Simulation summary

| Compound | Symmetry | Theory | Computed electronic band gap [eV] |
|---|---|---|---|
| Pb<sub>2</sub>ZrTiO<sub>6</sub> (lead zirconate titanate 50/50) | No. 38 | HSE | 3.86 |